Simulation summary

B3LYP-D4/C-PCM with 12 explicit outer waters run on aqueous [Fe(C3H7NO2)(OH)(H2O)4]²⁺, octahedral, sextet, ligand bound by 1 carboxyl O, protonated at amine N; ligand, in any protonation state: β-alaninate finished: ⟨r(Fe–O_carboxyl)⟩ = 2.044 Å, average Fe–O(hydroxide) bond length = 1.870 Å, average Fe–O_w bond distance = 2.095 Å, H-bond count with outer waters (solute as donor) = 9, hydrogen-bond number N_HB (donor: outer waters, acceptor: solute) = 2